rev-vdW-DF2 predicts that the formation of Al(CH$_3$CH(CH$_2$)CH$_3$)2* and acac* from (acac)Al(CH$_3$CH(CH$_2$)CH$_3$)2* on Al$_3$Sc(111) terminated by both Al and Sc atoms (acac: acetylacetonate) (remark: this method puts whole depositions too far uphill) has an energy change of the surface reaction, each species adsorbed on its own of -0.26 eV.